Simulation summary

Calculations on an In atom (bonded to 5 O; 3.91 Å from the defect) at interstitial H (charge -1; as H on metal; nearest metals Zn at 1.8 Å, In at 1.9 Å, In at 2.8 Å, Ga at 2.8 Å and In at 3.1 Å) in amorphous InGaZnO4 with a low mass density of 5.24 g cm⁻³ with HSE06 on r2SCAN geometries (remark: such values missed their lab check, which had only other elements; a learned potential made the glass; usually not the lowest form at this charge) yield a ¹¹⁵In NMR quadrupolar coupling parameter C_Q of 272 MHz.